Simulation summary

When a NiGa/CdSe (10-10) Schottky junction is calculated with r²SCAN, the interfacial energy γ is 0.96 J/m^2.
We ran r²SCAN on a Ga/ZnO (000-1) Schottky junction and found that its interfacial energy γ is 0.53 J/m^2.
When La on diamond(110) is calculated with r²SCAN, the interfacial energy γ is 2.90 J/m^2.
We ran r²SCAN on a ZrPd3/SiGe (110) Schottky junction and found that its interfacial energy γ is 0.82 J/m^2.
We ran r²SCAN on Zr2Ga on SiGe(110) and found that its interfacial energy γ is -0.22 J/m^2.
When a MoSi2/Si (110) Schottky junction, with segregated H is calculated with r²SCAN, the interfacial energy γ is 1.72 J/m^2.
When a Zr3Si2/Si (001) Schottky junction, with segregated As is calculated with r²SCAN, the interfacial energy γ is 0.80 J/m^2.
We ran r²SCAN on YCu5 on O-terminated diamond(001) and found that its interfacial energy γ is -4.81 J/m^2.
We ran r²SCAN on a Hf5Si3/Si (001) Schottky junction, with segregated S and found that its interfacial energy γ is 0.68 J/m^2.
When a Mg2Cu/AlN (0001) Schottky junction is calculated with r²SCAN, the interfacial energy γ is 1.39 J/m^2.
We ran r²SCAN on a Cd/InGaP2 (110) Schottky junction and found that its interfacial energy γ is 0.55 J/m^2.
When a BaGe6/Si (001) Schottky junction is calculated with r²SCAN, the interfacial energy γ is 0.39 J/m^2.